β-Si3N4 [P63/m], carbon atom occupying a silicon lattice site neighboring a phosphorus atom occupying a silicon lattice site, charge -3, C1 symmetry, local vibrational mode: the 5th highest of 5 found about its light atoms, in a phonon gap
functional: r2SCAN meta-GGA
remark: the defect has a further local mode, which wasn't calculated; further local modes may be missing; may lie within the host's longitudinal optical band
share of the mode's kinetic energy (on the defect's P): 0.02

4H-SiC [P63mc], P on Si's site next to interstitial C, 4H polytype, charge 0, Cs symmetry, local vibrational mode: the 4th highest of 4, mostly of atoms other than the defect's C and P, in a phonon gap
functional: r2SCAN meta-GGA
share of the mode's kinetic energy (on a C 1.83 Å from the defect's P): 0.27
share of the mode's kinetic energy (on a nearby C): 0.24
share of the mode's kinetic energy (on the defect's P): 0.06
share of the mode's kinetic energy (on a C 1.40 Å from the defect's C): 0.03
share of the mode's kinetic energy (on the defect's C): 0.03
share of the mode's kinetic energy (on a Si 1.99 Å from the defect's C): 0.03

low quartz (SiO2), carbon atom occupying a silicon lattice site neighboring lithium at an interstitial site, charge -1, C1 symmetry, local vibrational mode: the highest of 3, mainly a stretch of O-C
functional: r2SCAN meta-GGA
share of the mode's kinetic energy (on an O 1.33 Å from the defect's C): 0.45
share of the mode's kinetic energy (on the defect's C): 0.33
share of the mode's kinetic energy (on an O 1.35 Å from the defect's C): 0.06
angle of the motion from the c axis (for the defect's C): 81 degrees

monoclinic HfO2, carbon atom occupying an oxygen lattice site neighboring a zirconium atom occupying a hafnium lattice site, charge +4, at a 3-fold site of O, C1 symmetry, local vibrational mode: the 2nd highest of 3, mainly a stretch of O-C
functional: r2SCAN meta-GGA
share of the mode's kinetic energy (on the defect's C): 0.67
share of the mode's kinetic energy (on an O 1.32 Å from the defect's C): 0.26
share of the mode's kinetic energy (on an O 1.30 Å from the defect's C): 0.05

InGaZnO4 [P2/m], nitrogen atom occupying an oxygen lattice site neighboring an oxygen vacancy defect, Ga and Zn ordered in rows, charge -1, C1 symmetry, local vibrational mode: the only one, mainly a stretch of Ga-N
functional: r2SCAN meta-GGA
share of the mode's kinetic energy (on the defect's N): 0.83
share of the mode's kinetic energy (on a Ga 1.86 Å from the defect's N): 0.06

ZB GaAs, carbon atom occupying an arsenic lattice site neighboring hydrogen at an interstitial site, charge 0, C3v symmetry, local vibrational mode: the 3rd highest of 4, 2-fold degenerate
functional: r2SCAN meta-GGA
share of the mode's kinetic energy (on the defect's C): 0.73
share of the mode's kinetic energy (on the defect's H): 0.18
share of the mode's kinetic energy (on a Ga 2.04 Å from the defect's C, the highest in share of 3 such): 0.03
share of the mode's kinetic energy (on a Ga 2.04 Å from the defect's C, the 2nd highest in share of 3 such): 0.03
share of the mode's kinetic energy (on a Ga 2.04 Å from the defect's C, the 3rd highest in share of 3 such): 0.03

zincblende ZnSe [F-43m], hydrogen at an interstitial site, charge +1, C3v symmetry, local vibrational mode: the highest of 2, mainly a stretch of Se-H
functional: r2SCAN meta-GGA
share of the mode's kinetic energy (on the defect's H): 0.99
angle of the motion from a ⟨111⟩ direction (for the defect's H): 0 degrees

wurtzite GaN, silicon atom occupying a gallium lattice site neighboring hydrogen at an interstitial site, charge 0, Cs symmetry, local vibrational mode: the 9th highest of 11, in a phonon gap
functional: r2SCAN meta-GGA
share of the mode's kinetic energy (on a Ga 1.94 Å from the defect's H): 0.03
angle of the motion from the c axis (for the defect's Si): 45 degrees

rutile TiO2 [P42/mnm], interstitial H next to interstitial H, charge +2, C1 symmetry, local vibrational mode: the 3rd highest of 4, a bend or wag of H across its bond to O
functional: r2SCAN meta-GGA
remark: the perfect host has unstable modes in r2SCAN
share of the mode's kinetic energy (on one of the defect's two H): 0.93
share of the mode's kinetic energy (on an O 0.98 Å from the defect's H): 0.03
angle of the motion from the c axis (for one of the defect's two H): 89 degrees

diamond-cubic Ge, nitrogen substitutional, at the measured lattice, charge 0, Td symmetry, local vibrational mode: the only one, 3-fold degenerate
functional: r2SCAN meta-GGA
remark: the cell may be too small; may depend on the cell's size and k-points
share of the mode's kinetic energy (on the defect's N): 0.86
share of the mode's kinetic energy (on a Ge 2.14 Å from the defect's N, the highest in share of 4 such): 0.03
share of the mode's kinetic energy (on a Ge 2.14 Å from the defect's N, the 2nd highest in share of 4 such): 0.03
share of the mode's kinetic energy (on a Ge 2.14 Å from the defect's N, the 3rd highest in share of 4 such): 0.03
share of the mode's kinetic energy (on a Ge 2.14 Å from the defect's N, the 4th highest in share of 4 such): 0.03

zinc-blende ZnS [F-43m], Na on Zn's site next to interstitial H, charge 0, C3v symmetry, local vibrational mode: the 2nd highest of 8, a bend or wag of H across its bond to S, 2-fold degenerate
functional: r2SCAN meta-GGA
share of the mode's kinetic energy (on the defect's H): 0.90
share of the mode's kinetic energy (on an S 1.35 Å from the defect's H): 0.07

zincblende GaP [F-43m], oxygen atom occupying a phosphorus lattice site neighboring a zinc atom occupying a gallium lattice site, charge 0, C3v symmetry, local vibrational mode: the 2nd highest of 2, in a phonon gap
functional: r2SCAN meta-GGA
share of the mode's kinetic energy (on the defect's O): 0.66
share of the mode's kinetic energy (on a Ga 2.02 Å from the defect's O, the highest in share of 3 such): 0.06
share of the mode's kinetic energy (on a Ga 2.02 Å from the defect's O, the 2nd highest in share of 3 such): 0.06
share of the mode's kinetic energy (on a Ga 2.02 Å from the defect's O, the 3rd highest in share of 3 such): 0.06
angle of the motion from a ⟨111⟩ direction (for the defect's O): 0 degrees